DFT results

beta-Si$_{3}$N$_{4}$, interstitial Ir ($\mathrm{Ir_{i}}$), charge +1, spin 1, about S6 symmetry, nucleus: N with 3 Si at 1.76 Å and 1 Ir at 2.46 Å, 2.46 Å from the atom with the most spin, mean of 6 alike / DFT-HSE06 / principal ¹⁴N hyperfine value (smallest in size) 7.27 MHz / principal ¹⁴N hyperfine value (middle in size) 7.30 MHz / principal ¹⁴N hyperfine value (largest in size) 13.3 MHz / core-polarization part of the isotropic ¹⁴N hyperfine coupling -1.61 MHz
substitutionally C-doped InAlP$_{2}$ (P-4m2, 3.12% of P sites, 6.8×10²⁰ cm⁻³), ordered alloy supercell, periodic charge-neutral doping, pristine r2SCAN lattice constants, SOC not included / LAK on r2SCAN geometries (remark: not checked against measurements) / dopant scattering potential for holes (rms matrix element times cell volume, between states 0.55 Å⁻¹ apart and 0.19 eV from the band edge) 30 eV Å³
gas-phase ion-pair formation e⁻ + Mg(OH)(Me-amd) → Mg(Me-amd)⁺ + OH⁻ + e⁻, Me-amd: N,N'-dimethylacetamidinato / r2SCAN-D4//ωB97X-D3(BJ) (remark: not checked against measurements) / thermochemical threshold energy at 0 K 8.97 eV
cation–anion co-doped tetragonal Hf$_{0.5}$Zr$_{0.5}$O$_{2}$ (P42/nmc) with Ga on 3.12% of cation sites and F on 1.56% of anion sites, fully relaxed, single Zr$_{16}$Hf$_{15}$GaO$_{63}$F SQS / r2SCAN+rVV10 (remark: not checked against measurements) / Hill bulk modulus 188 GPa / Hill shear modulus 61 GPa
ZrO$_{2}$ with the monoclinic P21/c structure, Sc acceptors on 12.5% of the cation sublattice, O-site vacancies (3.12%) providing charge compensation, epitaxially strained to the (001) plane of the polar phase at -2% biaxial strain, in its own lowest-energy orientation, single Zr$_{28}$Sc$_{4}$O$_{62}$ SQS / r2SCAN+rVV10 / monoclinic angle 97.9 degrees / volume per cation site 33.90 Å³ / mean in-plane stress (positive if tensile) -10.0 GPa
aqueous deprotonation step [Ta(C$_{2}$O$_{4}$)(OH)$_{4}$]⁻ → [TaO(C$_{2}$O$_{4}$)(OH)$_{3}$]²⁻ + H⁺, ligand, in any protonation state: oxalate / PBE0-D3(BJ)/SMD//B3LYP-D4 with no outer waters and a literature proton hydration energy (remark: the same calculation in ωB97M-V/SMD missed its lab check; the method's mean absolute error on like measurements is 4.1 log units) / pKa at 25 °C 8.8
Ti$_{3}$SiC$_{2}$ (P6$_{3}$/mmc), La diffusing by the vacancy mechanism, substitutional on the Si site, paired with V_Si / RPBE on r2SCAN geometries (remark: not checked against measurements) / solute-vacancy binding energy (positive if they attract) -0.07 eV
a-In-Ga-O (cation ratio In:Ga = 3:1), In atom (bonded to 6 O; 3.94 Å from the defect) at an O vacancy (charge +2; the missing O was bonded to 3 In and 1 Ga; nearest metals In at 2.1 Å, In at 2.2 Å, In at 2.6 Å, Ga at 2.6 Å and In at 3.6 Å) / HSE06 on r2SCAN geometries (remark: such values missed their lab check, which had only other elements; a learned potential made the glass) / quadrupole coupling C_Q of ¹¹⁵In -248 MHz